* copper (Cu) (Fm-3m, No. 225), ordered alloy with Ru substituting for 1 of 16 Cu atoms, Cu15Ru, no net charge, symmetry Im-3m, stretched along [110], other stresses zero: GGA-PBEsol (remark: not checked against measurements; earlier instabilities weren't tested) ideal tensile strength (ITS, first local maximum in true stress) 5.57 GPa, nominal tensile strain at the stress maximum 7.1 %